Simulation summary

At the r2SCAN+rVV10 level, acetylacetone (enol) adsorbed on bare rutile GeO2(110) (molecular adsorbate, areal density 0.93 nm⁻²) (remark: at best metastable, as a reacted form is lower in r2SCAN+rVV10) shows a shortest bond from adsorbate O to surface Ge of 2.00 Å, a largest change in C-O bond length on adsorption of 0.038 Å, a largest change in O-H bond length on adsorption of -0.037 Å and a largest change in C-C bond length on adsorption of -0.021 Å.